## tetragonal P42/nmc HfO₂ with La substituting 6.25% of the cation sites and charge-compensating vacancies on 1.56% of the O sites, clamped to the polar phase's (111) plane at -2% biaxial strain, in its own lowest orientation, one quasi-random Hf30La2O63 cell
r2SCAN+rVV10 results
remark: the tetragonal cell is distorted, and is tetragonal only on average
mean Z* of La: 4.22 e
mean Z* of Hf: 5.22 e
mean Z* of O: -2.62 e

## tetragonal (P42/nmc) ZrO2 with La on 3.12% of the cation sites, Y on 3.12% of the cation sites and compensating vacancies on 1.56% of the O sites, stress-free, one quasi-random Zr30LaYO63 cell
r2SCAN+rVV10 results
mean Z* of La: 4.24 e
mean Z* of Zr: 5.42 e
mean Z* of Y: 4.02 e
mean Z* of O: -2.71 e

## tetragonal (P42/nmc) ZrO2 with La on 6.25% of the cation sites and compensating vacancies on 1.56% of the O sites, clamped to the polar phase's (111) plane at +3% biaxial strain, in its own lowest orientation, one quasi-random Zr30La2O63 cell
r2SCAN+rVV10 results
remark: the tetragonal cell is distorted, and is tetragonal only on average
mean Z* of La: 4.25 e
mean Z* of Zr: 5.33 e
mean Z* of O: -2.67 e

## monoclinic (P21/c) Hf0.5Zr0.5O2 with La on 6.25% of the cation sites and compensating vacancies on 1.56% of the O sites, clamped to the polar phase's (111) plane at +2% biaxial strain, in its own lowest orientation, one quasi-random Hf15Zr15La2O63 cell
r2SCAN+rVV10 results
mean Z* of La: 4.33 e
mean Z* of Hf: 5.18 e
mean Z* of Zr: 5.24 e
mean Z* of O: -2.62 e